Calculated properties

According to r²SCAN shifted to the HSE06 gap, Na2NHSO3 in Pccn, orthorhombic has a refractive index at 589 nm (along a) of 1.55, a refractive index at 589 nm (along b) of 1.54 and a refractive index at 589 nm (along c) of 1.56. At the r²SCAN+rVV10 shifted to the HSE06 gap level, BaAg2(CO3)2 in P-3 shows a refractive index at 589 nm (across c) of 1.80 and a refractive index at 589 nm (along c) of 1.66. At the r²SCAN shifted to the HSE06 gap level, KSeF6 in R-3m, rhombohedral shows a refractive index at 589 nm (across c) of 1.07 and a refractive index at 589 nm (along c) of 0.42. At the r²SCAN shifted to the HSE06 gap level, Na3In3SnS8 in R-3m, rhombohedral shows a refractive index at 589 nm (across c) of 2.50 and a refractive index at 589 nm (along c) of 2.35. According to r²SCAN shifted to the HSE06 gap, Li4RuSiO6 in C2, monoclinic has a refractive index at 589 nm (at 42° from c) of 2.22, a refractive index at 589 nm (at 22° from a) of 2.36 and a refractive index at 589 nm (along b) of 2.50. At the r²SCAN shifted to the HSE06 gap level, Ca3MnN3 in Cmcm, orthorhombic shows a refractive index at 589 nm (along a) of 3.07, a refractive index at 589 nm (along b) of 2.77 and a refractive index at 589 nm (along c) of 3.29. At the r²SCAN+U+rVV10 shifted to the HSE06 gap level, Cs3KMn2Cl8 in P-3m1 shows a refractive index at 589 nm (across c) of 1.62 and a refractive index at 589 nm (along c) of 1.66. At the r²SCAN+rVV10 shifted to the HSE06 gap level, Rb2CoCrSe4 in Fddd shows a refractive index at 589 nm (along a) of 2.96, a refractive index at 589 nm (along b) of 2.28 and a refractive index at 589 nm (along c) of 2.50. According to r²SCAN shifted to the HSE06 gap, CaTcO4 in I41/a, tetragonal has a refractive index at 589 nm (across c) of 2.11 and a refractive index at 589 nm (along c) of 2.17. At the r²SCAN+rVV10 shifted to the HSE06 gap level, C14H14Br2O2Se in P-1, triclinic shows a refractive index at 589 nm (at 34° from a) of 1.93, a refractive index at 589 nm (at 44° from b) of 2.07 and a refractive index at 589 nm (at 47° from b) of 2.33. According to r²SCAN shifted to the HSE06 gap, AgGa(SeO3)2 in Pnma, orthorhombic has a refractive index at 589 nm (along a) of 1.90, a refractive index at 589 nm (along b) of 2.02 and a refractive index at 589 nm (along c) of 1.96. At the r²SCAN shifted to the HSE06 gap level, SrSnS3 in Cmcm, orthorhombic shows a refractive index at 589 nm (along a) of 2.91, a refractive index at 589 nm (along b) of 2.95 and a refractive index at 589 nm (along c) of 2.91. According to r²SCAN+U shifted to the HSE06 gap, Rb2TlMo3F12 in C2/m, monoclinic has a refractive index at 589 nm (along b) of 1.59, a refractive index at 589 nm (along a) of 1.59 and a refractive index at 589 nm (perpendicular to the ab plane) of 1.62. According to r²SCAN shifted to the HSE06 gap, KNi2S3 in R-3m, rhombohedral has a refractive index at 589 nm (across c) of 3.20 and a refractive index at 589 nm (along c) of 2.49. According to r²SCAN+rVV10 shifted to the HSE06 gap, BaSr2Al2P4 in C2/m, monoclinic has a refractive index at 589 nm (along b) of 2.99, a refractive index at 589 nm (at 12° from c) of 3.00 and a refractive index at 589 nm (at 18° from a) of 3.21. According to r²SCAN+U shifted to the HSE06 gap, Fe7Si4O16 in P21/c, monoclinic has a refractive index at 589 nm (at 28° from c) of 1.92, a refractive index at 589 nm (along b) of 1.97 and a refractive index at 589 nm (at 27° from a) of 1.97.